## SiBrCl3 on Si-terminated TiSi(210) (b < c < a setting)
rev-vdW-DF2 results
d(Br_ads–Ti_surf), shortest: 2.79 Å
d(Cl–Si) in the adsorbate: 2.04 Å
d(Si–Br) in the adsorbate: 2.27 Å